Computed values

compound & symmetry & case & method & remark & ΔE$_{sub}$ [eV] \\
\hline
Sr2Ir3AgSn4 & P-4m2 & Cd substituting for Ag, 1 in 4 & DFT-HSE06 & - & 0.28 \\
Pt$_4$Ni$_4$Ge$_5$Si$_3$ & Cm, No. 8 & iron dopant on a nickel site (next to 3 Ge and 3 Si), 1/8 substitution & DFT-HSE06 & doubtful: it includes the strain energy of another functional's geometry & 1.33 \\